* bilayer of WSiGeN4 (N-Si-N-W-N-Ge-N from the bottom) sliding from AbBcBbA BcCaCcB to AbBcBbA CaAbAaC stacking, sites lettered from the bottom, anions in capitals: r²SCAN+rVV10 a (constrained to the monolayer lattice constant a_ML) 2.945 Å